An O atom (bonded to 1 Ga and 2 Zn; to 1 In, 1 Ga and 2 Zn without the defect; 2.63 Å from the defect) at an O vacancy (charge 0; the missing O was bonded to 1 Ga and 2 Zn; nearest metals Zn at 1.5 Å, Ga at 1.7 Å, Zn at 1.9 Å, Zn at 3.2 Å and Zn at 3.5 Å) in amorphous InGaZnO4 (cooled at 3 K/ps) was studied in r2SCAN (remark: such values missed their lab check; a learned potential made the glass), where its ¹⁷O C_Q equals 3.64 MHz and its electric-field-gradient (EFG) asymmetry η equals 0.76.